First-principles data

## Hf2TeO6 in P-31m, (0001) surface
r²SCAN+rVV10 results
remark: may be polar
surface energy: 2.03 J/m²